{"formula": "bare Ru(0001)", "case": "reaction RuO4 → RuO3* + O* at a full inhibitor layer of butyltrihydroxysilane (bound by Si(nBu)(OH)3 → SiC4H11O3* + ½ H2; 5.1 per nm²), less one molecule per cell,, 1.57 nm² cell", "xc": "r²SCAN+rVV10", "remark": "not checked against measurements; the reference layer relaxed to a lower form", "final-state energy with products adsorbed, relative to reactants at infinite separation [eV]": -4.19}
{"formula": "OH-covered m-HfO2(-111) (terminal hydroxyls: 2.3 nm⁻², bridging hydroxyls: 2.3 nm⁻²)", "case": "reaction [C6H5N]H* + Ru(EtCp)2 → [C6H5N]Ru(EtCp)* + EtCpH (Ru(EtCp)2 = bis(ethylcyclopentadienyl)ruthenium) at a full inhibitor layer of aniline (bound by aniline + OH* → C6H6N* + H2O; 4.6 per nm²), 1.31 nm² supercell", "xc": "optB88-vdW//r²SCAN+rVV10", "remark": "not checked against measurements; from a constrained structure, not a true saddle", "apparent activation energy relative to the separated reactants [eV]": 9.91, "surface reaction barrier starting from the adsorbed state [eV]": 10.70}
{"formula": "TiN(111), with a full layer of O in the places of the next N, and H on one O in three", "case": "bis(ethylcyclopentadienyl)ruthenium adsorbed on a full inhibitor layer of trimethoxy(propyl)silane (bound by Si(nPr)(OMe)3 + H* → SiC5H13O2* + CH4O; 1.8 per nm²), less one molecule per cell,, 1.62 nm² cell", "xc": "r²SCAN+rVV10", "remark": "not checked against measurements", "adsorption energy for molecular (undissociated) adsorption, negative if favourable [eV]": -1.45}
{"formula": "α-cristobalite SiO2(101) with 4.9 Cl per nm²", "case": "(cyclopentadienyl)tris(dimethylamido)hafnium adsorbed, 1.63 nm² cell", "xc": "optB88-vdW//r²SCAN+rVV10", "remark": "not checked against measurements", "adsorption energy for molecular (undissociated) adsorption, negative if favourable [eV]": -0.84}
{"formula": "clean W(110)", "case": "reaction HfCl4 → HfCl3* + Cl* at a full inhibitor layer of (3-aminopropyl)triethoxysilane (bound by APTES → SiC7H18NO2* + C2H5O*; 1.3 per nm²), less one molecule per cell,, 1.48 nm² supercell, gas pressure 10 Pa", "xc": "transition-state theory on rev-vdW-DF2//r²SCAN+rVV10", "remark": "not checked against measurements; the product can fall back, so it assumes a further step that takes 1 s; with estimated vibrations", "log10 of the net turnover frequency in s⁻¹ at 150 °C, neglecting competing reactions": -1.4, "log10 of the net turnover frequency in s⁻¹ at 250 °C, neglecting competing reactions": -1.1, "log10 of the net turnover frequency in s⁻¹ at 350 °C, neglecting competing reactions": -0.8}